First-principles data

compound & symmetry & case & functional & result & experiment \\
\hline
Ca2Pt4Zn3 & Cmce & - & r2SCAN & mean atomic volume 17.6 Å^3/atom & - \\
Pd4AuB & C2/c & - & r2SCAN & calculated bandgap energy 0.00 eV & - \\
Fe8Ni & I4/mmm & - & PBEsol & mean atomic volume 11.0 Å^3/atom & - \\
AlAsO3 & R-3 & - & HSE06 & calculated smallest direct gap 5.73 eV & - \\
Lu2Pt & Pnma & (001) facet & r2SCAN & γ_surf 1.20 J/m2 & - \\
KPRu & P4/nmm & - & r2SCAN+rVV10 & ρ 3.50 g/cm3; formation energy ΔEcp relative to the most competing phases -51 meV atom⁻¹; cohesive energy (E_coh) 4.36 eV/atom; electronic density of states at the Fermi level N(EF) 0.34 per eV per atom & - \\
zinc-blende CTi & F-43m & - & r2SCAN & E_f -0.31 eV/atom & CTi (Fm-3m): formation enthalpy = -184.5 kJ/mol (298 K) \\
Ni5PrSn & P6_3/mmc & (10-11) facet & r2SCAN & γ_surf 1.58 J/m2 & - \\
CrReTa2 & Fm-3m & (111) facet & r2SCAN & WF 3.81 eV & - \\
In6S7 & P2_1/m & - & r2SCAN & electronic contribution to the dielectric constant from r2SCAN 9.11 & - \\
As4Ba3In2O16 & P2_1/c & (102) facet & r2SCAN & γ_surf 0.81 J/m2 & - \\
N8U3Zr5 & R-3m & - & r2SCAN & E_f -1.80 eV/atom & - \\